Simulation summary

When the P_In defect in rhombohedral ZnInGaO₄ (space group R3m) is calculated with hybrid DFT (HSE06) (remark: a further charge may be stable), the most positive thermodynamically stable charge state is 2 e and the q_min (lowest stable charge state) is 0.00 e.